Formula & Symmetry & System & Functional & Remark & Result \\
\hline
Sn-for-Ir substitution at the Σ5 (310)[001] symmetric tilt grain boundary in IrAl of CsCl type & - & Ir-site substitution at the site of greatest compression, GB area per solute 0.85 nm² & DFT-r2SCAN & not checked against measurements & segregation energy from a substitutional site in bulk IrAl (negative if bound) -0.79 eV \\
amorphous Hf2Si2O5N2 & - & reaction Si-N + HBr → Si-Br + H-N of one molecule with one Si-N bond, at one 1.78 Å bond picked for a low transition state, with the attacked Si bonded to 2 O and 2 N, and the leaving N to 1 Si and 3 Hf at angles of 98°, 112° and 136° to the bond & r2SCAN on r2SCAN+rVV10 geometries & barely checked against measurements; a learned potential made the glass; other bonds change too; probably about 0.2 eV too low, to judge by coupled cluster on molecules; the search is unsure in glasses with a metal; the highest of 2 saddles; includes the molecule's move from another atom, where it may react more easily; a higher saddle may lie on the way & activation barrier (from the molecule's lowest state beside the bond) 1.53 eV \\
sinoite (Si$_{2}$N$_{2}$O) & - & defect pair of Si-site Al and Si-site P, charge +1, spin 1/2, about C1 symmetry, nucleus: O with 2 Si at 1.62 Å, 2.68 Å from the atom with the most spin & DD-PBE0 on HSE06 geometries & - & isotropic ¹⁷O hyperfine coupling a -5.87 MHz; axial ¹⁷O hyperfine coupling b (A∥ = a + 2b) -5.05 MHz; quadrupole coupling eQVzz/h of ¹⁷O -5.47 MHz; net spin on the atom (in its Voronoi cell) 0.026 electrons \\
Zn$_{4}$SeS$_{3}$ & #215 & Zn-site Ta, ordered alloy, chemical potentials referenced to the elemental phases & DFT-HSE06 & a hybrid suits this metal reservoir poorly; not checked against measurements & formation energy with Fermi level in mid gap 2.15 eV; most stable charge with Fermi level in mid gap 1 e; formation energy with Fermi level at valence band top (charge +3) -1.13 eV; formation energy with Fermi level at valence band top (charge +2) -0.51 eV; formation energy with Fermi level at valence band top (charge +1) 0.63 eV; formation energy with Fermi level at valence band top (charge 0) 3.36 eV \\
SiBrI$_{3}$* → SiI$_{3}$* + Br* on the Si-terminated (10$\bar{1}$1) surface of hexagonal MoSi$_{2}$ & - & - & harmonic transition-state theory on optB88-vdW//rev-vdW-DF2 & the same calculation in rev-vdW-DF2 missed its lab check on barriers; the surface itself rearranges; an adsorbate has partly split & log10 of the backward rate constant in s⁻¹ (300 °C, per site at unit coverages) -5.7 \\
hydroxylated w-ZnO(0001) with a bridging OH coverage of 5.6 nm⁻² & - & surface Zn atom (bonded to 3 O, and to O of the adsorbate; 1.3 Å below the adsorbate-free surface's top heavy atom) beside the adsorbed product of the step O-ZnEt* + OH → O-Zn(OH)* + Et (earlier: ZnEt2 binds at O-H and loses Et as C2H6), 0.92 nm⁻² coverage & HSE06 ΔSCF on r2SCAN+rVV10 geometries & its lab check passed, but had no case like this; the slab has an unscreened polarization field; the slab's own field lowers the top's lines by roughly 0.2 eV against the substrate's; its calibration, in a metal, may not carry over; the product may have lower forms & core-level Zn 2p3/2 binding energy (from the vacuum level of the adsorbate-free surface, calibrated to one measured line) 1024.52 eV \\
O_1 on Zr(0001) & - & - & DFT-PBEsol & - & distance to the nearest Zr atom (at its lowest site) 2.06 Å; height above the clean surface's outermost atom (at its lowest site) 1.08 Å; magnitude of its Hirshfeld spin moment (at its lowest site) 0.00 μB; energy in the hcp hollow less that in the fcc hollow 0.342 eV \\
SiMe3(NMe2) adsorbed on graphite(0001) & - & coverage 0.77 per nm², intact & r2SCAN+rVV10 & - & net Bader charge on the adsorbate 0.00 e; work function change on adsorption -0.08 eV \\